Calculated properties

Within r2SCAN, TaNbMo (space group I4mm) is found to have an interband ε2 (0.5 eV) of 64, an interband ε2 (0.75 eV) of 34, an interband ε2 (1 eV) of 34, an interband ε2 (1.25 eV) of 37, an interband ε2 (1.5 eV) of 25 and an interband ε2 (2 eV) of 24. Within r2SCAN, Ni3GeP (space group Cm) is found to have an interband ε2 (0.5 eV) of 79, an interband ε2 (0.75 eV) of 55, an interband ε2 (1 eV) of 39, an interband ε2 (1.25 eV) of 32, an interband ε2 (1.5 eV) of 24 and an interband ε2 (2 eV) of 19. Sr₂RhPd₃Sn₄ (space group P-4m2, No. 115) was studied in r2SCAN, where its interband ε2 (3 eV) equals 5.3 and its interband ε2 (5 eV) equals 6.6. BaLa₃Al₂ (space group Pmc2₁, No. 26) was studied in r2SCAN, where its interband ε2 (3 eV) equals 9.0 and its interband ε2 (5 eV) equals 5.2. BaMg₂Al₂ (space group I4/mmm, No. 139) was studied in r2SCAN, where its interband ε2 (3 eV) equals 15 and its interband ε2 (5 eV) equals 2.8. Within r2SCAN, CuZnP (space group R3m, No. 160) is found to have an interband ε2 (0.5 eV) of 0.43, an interband ε2 (0.75 eV) of 0.85, an interband ε2 (1 eV) of 1.4, an interband ε2 (1.25 eV) of 4.1, an interband ε2 (1.5 eV) of 4.7 and an interband ε2 (2 eV) of 4.6. CdPdRh₂O₆ (space group Cmmm, No. 65) was studied in r2SCAN, where its interband ε2 (3 eV) equals 8.0 and its interband ε2 (5 eV) equals 7.0. BaAg₅Ga₇ (space group Imm2, No. 44) was studied in r2SCAN, where its interband ε2 (0.5 eV) equals 96, its interband ε2 (0.75 eV) equals 74, its interband ε2 (1 eV) equals 66, its interband ε2 (1.25 eV) equals 52, its interband ε2 (1.5 eV) equals 40 and its interband ε2 (2 eV) equals 24.